Calculated properties

Within r2SCAN+rVV10, CsTi$_2$ZnBi$_5$ (space group Cmmm) (remark: the magnetic order is undecided) is found to have a maximum on-site magnetic moment of 0.30 Bohr magnetons, a magnetization of 0.00 T, an absolute value of the spin polarization at E$_F$ of 0.00 % and a FM stabilisation energy against the most favourable competing order of -1 meV per magnetic atom.
Within hybrid DFT (HSE06), NaAlO2 (space group Cm) is found to have a calculated smallest direct gap of 4.77 eV.
Mg$_4$NiRh$_6$Bi$_6$ (space group Im$\bar{3}$m) was studied in r2SCAN+rVV10, where its calculated density equals 10.37 g/cm^3, its energy relative to competing phases equals 119 meV per atom, its E$_{coh}$ equals 3.89 eV atom⁻¹ and its electronic density of states at the Fermi level N(E$_F$) equals 0.33 per eV per atom.
Within r2SCAN+rVV10, against HSE06's band edges, a H$_{\mathrm{i}}$ center in Li$_2$Mg$_2$SbAs (space group I$\bar{4}$2d) is found to have a depth of the donor charge transition level from the CBM of 0.86 eV, an acceptor ionisation energy (E$_A$ − E$_V$) of 0.87 eV, a distance of the deepest charge transition level from the closer band edge of 0.86 eV and an E$_f$(H_i⁺, E$_F$ = E$_{VBM}$) of 1.07 eV.
ScZr$_{29}$In$_5$CBi$_{18}$ (space group P312) was studied in DFT (r2SCAN), where its calculated band gap equals 0.00 eV.
LiMgZnBeScSe5 (space group Pm) was studied in DFT (r2SCAN), where its calculated density equals 4.28 g/cm^3 and its E$_{coh}$ equals 3.85 eV atom⁻¹.
Li$_{14}$MnN$_5$ (space group Cmcm) was studied in DFT (r2SCAN), where its V/N equals 11.1 A^3/atom.
Within r2SCAN+rVV10, CHS$_3$ (space group P2$_1$) is found to have a total magnetic moment per atom of 0.00 μB per atom.
Within r2SCAN+rVV10, Mg$_2$ZnBeTe$_4$ (space group I$\bar{4}$) is found to have a bulk modulus K of 47 GPa.
Pt$_2$Sn$_{12}$Ta$_5$Se$_{22}$ (space group P1) (treated as non-magnetic) was studied in r2SCAN+rVV10, where its calculated density equals 7.40 g/cm^3, its E$_{coh}$ equals 4.36 eV atom⁻¹ and its electronic density of states at the Fermi level N(E$_F$) equals 0.251 per eV per atom.
Interstitial H in TaS2Cl2 (space group P-1) was studied in the study of a defect (r2SCAN+rVV10, against HSE06's band edges), where its E$_f$(defect) at E$_F$ = (E$_V$ + E$_C$)/2 for the most favorable chemical potentials equals 1.19 eV.
Within r2SCAN+rVV10 (on a learned potential's structures, which DFT didn't relax again where its forces were small, with any size correction from that potential's own relaxations), RbPrF4 (space group Pnma) (ion: F, by: vacancy, directions: 1) is found to have an E$_m$(V_F) along the lowest-barrier path of 0.34 eV.